Calculated properties

- orthorhombic Ba<sub>3</sub>SrPo<sub>4</sub> (Cmmm, #65): r2SCAN+rVV10 energy separation ΔE to the next valence band 0.00 eV